Calculated properties

## Ta2P4O15 [P21]
r²SCAN results
electronic contribution to the dielectric constant from r2SCAN: 2.75

## MgCdZn2Te4 [I-4]
r²SCAN results
electronic contribution to the dielectric constant from r2SCAN: 6.92

## AlHF<sub>2</sub> [C2/c]
r²SCAN results
electronic contribution to the dielectric constant from r2SCAN: 2.25

## B20 RuGe
r²SCAN results
electronic contribution to the dielectric constant from r2SCAN: 42.18